DFT results

## Cccm SrGa2Te4(010) on Pnma TaVO5(010)
r2SCAN+rVV10 results
work of separation per unit area: 0.67 J/m2
shortest nearest-neighbour distance across the interface: 2.45 angstrom
dipole potential step across the interface: -1.85 eV